Computed values

| Compound | Space group | System | Functional | Remark | Result |
|---|---|---|---|---|---|
| B2 PdCu | - | - | DFT (r2SCAN) | - | dν/dP of the highest-wavenumber mode 2.8 cm-1/GPa; Gruneisen parameter of the highest phonon mode 2.28; minimum of −∂ln ω<sub>i</sub>/∂ln V over modes with ω<sub>i</sub> ≥ 50 cm-1 2.28; B 173 GPa |
| TiMo2AlC2 | P63/mmc | - | DFT (r2SCAN) | - | electron–phonon mass-enhancement parameter λ 0.57; proportion of the total e-ph coupling strength λ carried by the three lowest-lying branches 22 %; T<sub>c</sub> 3.4 K; T<sub>c</sub> (anisotropic) 3.7 K; T<sub>c</sub>^McMillan 3.9 K; Allen-Dynes superconducting critical temperature 4.0 K |
| Cu2SnSe2S | Cmc21 | at 300 K | DFT (r2SCAN) | - | phonon frequency below which 50% of the heat is carried for a grain size of 100 nm 40 cm-1; phonon frequency below which 90% of the heat is carried for a grain size of 100 nm 85 cm-1 |
| CaMgSnO<sub>4</sub> | Imma | at 600 K | DFT (r2SCAN) | - | median phonon MFP for thermal transport 15 nm; median velocity of the phonons responsible for heat conduction 3.4 km s⁻¹; median τ of heat-carrying phonons 4.1 ps |
| SnS2 | R-3m | - | r2SCAN+rVV10 | - | Sn root mean square displacement (1D RMSD) at 298 K 0.102 Å; S root mean square displacement (1D RMSD) at 298 K 0.103 Å |
| K<sub>2</sub>PdSe<sub>2</sub> | Immm | p-type transport | r2SCAN+SOC | The undoped crystal's own electrons and holes change the coefficient by 10 μV/K or more up to 10¹⁹ per cm³ at 900 K, and the second set's often at heavier doping and lower temperature too. Those values, of which some even have their sign reversed, hang on the gap, and on giving electrons and holes the same relaxation time. r2SCAN usually makes a gap too narrow. HSE06 gives these bands a gap of 1.62 eV | peak thermoelectric power factor per relaxation time at 300 K 33 ×10¹⁰ W/(m K² s); peak thermoelectric power factor per relaxation time at 600 K 56 ×10¹⁰ W/(m K² s); peak thermoelectric power factor per relaxation time at 900 K 69 ×10¹⁰ W/(m K² s) |
| BiMgRuO<sub>6</sub> | P-31c | at 600 K | DFT (r2SCAN) | - | a-axis κ<sub>ph</sub> within one 100 nm crystallite 2.2 W/m-K; b-axis κ<sub>ph</sub> within one 100 nm crystallite 2.2 W/m-K; phonon thermal conductivity in the c direction inside one 100 nm grain 1.3 W/m-K |
| Ag2HgSnTe2Se2 | C2 | - | r2SCAN+rVV10 | - | distance to the convex hull 39 meV per atom; cohesion energy 2.82 eV/atom; ρ 6.53 g cm⁻³; formation energy E<sub>f</sub> calculated with spin–orbit coupling (SOC) -0.198 eV/atom |